Computed values

* Pd6Ge2Si in P-62m, P-62m order with 42% unlike pairs: PBEsol (remark: doubtful: it includes the strain energy of another functional's geometry) energy per atom referenced to the P$\bar{6}$2m-ordered phase with 50% unlike pairs 33.19 meV per atom